DFT results

crystal; symmetry; system; method; remark; result
BSF; Amm2; neutral Vac_S center, 24-atom supercell, elemental reference states; HSE06+D3(BJ); doubtful: it includes the strain energy of another functional's geometry; formation energy E_f 4.36 eV
Zr2Pt2Ga(010) surface; C2/c; 8.4 Å slab; r²SCAN; -; E_surf 1.82 J/m^2
Ta2Mn3Ge; R-3m; Hf_Ta center, 1 in every 8 substituted; r²SCAN; -; energy of substitution -0.18 eV
Ba3Ga3Si2NbO14; P321; Al_Si center, 1 in every 4 substituted; HSE; -; "computed widest gap in the density of states around E_F 4.639 eV; computed highest occupied to lowest unoccupied eigenvalue gap 0.543 eV; total spin moment per cell 1 μB; maximum site-projected spin moment 0.613 μB"